Simulation summary

Cu3AsS4 in P-43m, +3% biaxial strain in the (111) plane
functional: HSE12
energy relative to the unstrained cell: 14.19 meV/atom
mean in-plane stress, positive in tension: 3.880 GPa

monoclinic MgSnF₆ (magnesium hexafluorostannate) in C2/m
functional: HSE06
calculated smallest direct gap: 7.634 eV

triclinic VCsOBrCl₃ in P1
functional: r²SCAN
lowest optical phonon at the zone centre (negative if imaginary): 45.69 cm⁻¹

cubic PdMoTiHf in F4̄3m
functional: AM05
density of states within about 0.2 eV of the Fermi level: 0.442 states/eV per atom
mean Fermi velocity: 3.867 10⁵ m/s

cubic Y₃MgS in Pm3̄m
functional: MACE-MPA-0 (machine-learned potential)
lowest optical phonon at the zone centre (negative if imaginary): 91.12 cm⁻¹

trigonal Al₃P₂Sb in P3m1, -1.6% [112̄0] uniaxial strain
functional: r²SCAN
volume: 23.0 Å³/atom

monoclinic NbTiSe₄ in P2/m
functional: HSE06+D3(BJ)
lowest optical phonon at the zone centre (negative if imaginary): 123.5 cm⁻¹

tetragonal Li₂Ni₃Ti in P4/mmm, in the TiNi₃Zn₂ lattice
functional: MGGAC
density of states within about 0.2 eV of the Fermi level: 0.671 states/eV per atom